Be1 Ga1 Ta1 in C2/m was studied in r2SCAN, where its shear modulus equals 128 GPa and its Young's modulus equals 309 GPa.

Within r2SCAN, tau7-Fe2Al3Si3 is found to have a shear modulus of 100 GPa and a Young's modulus of 247 GPa.

Within r2SCAN, ordered In0.5Ga0.5N in Pmc21 is found to have a shear modulus of 78 GPa and a Young's modulus of 202 GPa.

Bi1 La1 O6 Sr2 in P21/c was studied in r2SCAN, where its shear modulus equals 53 GPa and its Young's modulus equals 139 GPa.

Y24Al7ReO48 in P1 was studied in r2SCAN, where its shear modulus equals 67 GPa and its Young's modulus equals 175 GPa.

Pd5 Se4 in P21/c was studied in r2SCAN, where its shear modulus equals 30 GPa and its Young's modulus equals 82 GPa.

Within r2SCAN, As1 Pt1 in P63/mmc is found to have a shear modulus of 23 GPa and a Young's modulus of 65 GPa.

Within r2SCAN+U, barium pyrovanadate in P-1 is found to have a shear modulus of 21 GPa and a Young's modulus of 56 GPa.

Cd8 Hg3 Os1 Se12 in P1 was studied in r2SCAN+rVV10, where its shear modulus equals 13 GPa and its Young's modulus equals 35 GPa.

La2 Pb1 Te1 in R-3m was studied in r2SCAN+rVV10, where its shear modulus equals 28 GPa and its Young's modulus equals 70 GPa.

Hf3Pd4As4 in Pm was studied in r2SCAN, where its shear modulus equals 55 GPa and its Young's modulus equals 146 GPa.

RbSmGeSe4 in P212121 was studied in r2SCAN+rVV10, where its shear modulus equals 11 GPa and its Young's modulus equals 30 GPa.